r2SCAN+rVV10 predicts that a free-standing (-111) slab of monoclinic (P21/c) ZrO2 with 8 cation layers (with 4 H2O taken up on each face per 44 Å² cell) (remark: not checked against measurements; some molecules are loosely bound and turn easily; sensitive to the arrangement of H) has a layer-averaged bond length for cation layer 1 (layer 1 at the face with the higher vacuum level) of 2.152 Å, a layer-averaged bond length for cation layer 2 (layer 1 at the face with the higher vacuum level) of 2.143 Å, a layer-averaged bond length for cation layer 3 (layer 1 at the face with the higher vacuum level) of 2.143 Å, a layer-averaged bond length for cation layer 4 (layer 1 at the face with the higher vacuum level) of 2.143 Å, a layer-averaged bond length for cation layer 5 (layer 1 at the face with the higher vacuum level) of 2.143 Å and a layer-averaged bond length for cation layer 6 (layer 1 at the face with the higher vacuum level) of 2.142 Å.

r2SCAN+rVV10 predicts that a slab model of the orthorhombic Pca21 Hf0.5Zr0.5O2 (001) surface (free-standing, 6 cation layers) (polar axis c, Hf and Zr in alternate planes, with 3 H2O taken up on each face per 26 Å² cell, faces named by its polarization as cut) (remark: not checked against measurements; the film left that phase as it relaxed, and what it became depends on the search) has a ⟨d_bond⟩ in cation layer 1 from the P+ face of 2.188 Å, a ⟨d_bond⟩ in cation layer 2 from the P+ face of 2.124 Å, a ⟨d_bond⟩ in cation layer 3 from the P+ face of 2.144 Å, a ⟨d_bond⟩ in cation layer 4 from the P+ face of 2.145 Å, a ⟨d_bond⟩ in cation layer 5 from the P+ face of 2.125 Å and a ⟨d_bond⟩ in cation layer 6 from the P+ face of 2.188 Å.

r2SCAN+rVV10 predicts that a slab model of the orthorhombic Pca21 HfO2 (011) surface (free-standing, 8 cation layers) (polar axis c, at -3% biaxial strain, with 1 × (OH⁻ added on the positive face and H⁺ added on the negative face) per 35 Å² cell) (remark: not checked against measurements; it may have no barrier to the lower form; only metastable) has a ⟨d_bond⟩ in cation layer 1 from the P+ face of 2.059 Å, a ⟨d_bond⟩ in cation layer 2 from the P+ face of 2.098 Å, a ⟨d_bond⟩ in cation layer 3 from the P+ face of 2.114 Å, a ⟨d_bond⟩ in cation layer 4 from the P+ face of 2.110 Å, a ⟨d_bond⟩ in cation layer 5 from the P+ face of 2.110 Å and a ⟨d_bond⟩ in cation layer 6 from the P+ face of 2.110 Å.